DFT results

formula; case; theory; remark; result
amorphous HfO2 with 6.7 OH/nm²; "tetrakis(dimethylamido)hafnium adsorbed on a full inhibitor layer of phenylphosphonic acid (bound by PhPO3H2 + OH* → PC6H5O3* + H* + H2O; 3.3 per nm²), simulation cell cross-section 1.19 nm²"; transition-state theory on rev-vdW-DF2//r2SCAN+rVV10; "not checked against measurements; one patch of a glass that a learned potential made; with estimated vibrations"; "Arrhenius activation energy of molecular desorption at 250 °C 0.72 eV; 150 °C rate constant for desorption as the intact molecule, as log10(k/s⁻¹) 10.5; 250 °C rate constant for desorption as the intact molecule, as log10(k/s⁻¹) 12.2"
clean W(110); "reaction MoF6 → MoF5* + F* at a full inhibitor layer of butanethiol (bound by BuSH → C4H9S* + ½ H2; 6.1 per nm²), simulation cell cross-section 1.48 nm²"; rev-vdW-DF2//r2SCAN+rVV10; "not checked against measurements; from a constrained structure, not a true saddle; other bonds change too; the inhibitors move aside, over an unknown barrier; the top may be a constrained point on the way into the layer"; "apparent activation energy relative to the separated reactants 0.94 eV; ETS(inhibited) − ETS(uninhibited), each at its best site 3.55 eV"
clean Ru(0001); "tetrakis(dimethylamido)hafnium adsorbed on a full inhibitor layer of 1-hexene (bound by BuCHCH2 → C6H11* + ½ H2; 4.4 per nm²), simulation cell cross-section 1.57 nm²"; transition-state theory on optB88-vdW//r2SCAN+rVV10; "not checked against measurements; with estimated vibrations"; "150 °C rate constant for desorption as the intact molecule, as log10(k/s⁻¹) 9.0; 250 °C rate constant for desorption as the intact molecule, as log10(k/s⁻¹) 10.9; 350 °C rate constant for desorption as the intact molecule, as log10(k/s⁻¹) 12.2"
bare TiN(100); "reaction [C6H13BO2]* + Ru(tmm)(CO)3 → [C6H13BO2]Ru(tmm)(CO)2* + CO (Ru(tmm)(CO)3 = tricarbonyl(trimethylenemethane)ruthenium) at a full inhibitor layer of pinacolborane (bound by HBpin → HBpin*; 2.2 per nm²), 1.78 nm² cell, gas at 10 Pa"; transition-state theory on r2SCAN+rVV10; "not checked against measurements; a structure isn't fully relaxed; from a constrained structure, not a true saddle; other bonds change too; with estimated vibrations"; "log10 of the pre-exponential factor for the reaction from the adsorbed state in s⁻¹ at 250 °C 11.3; log10 of the first-order rate constant for reaction of the adsorbed species, in s⁻¹, at 250 °C -25.1"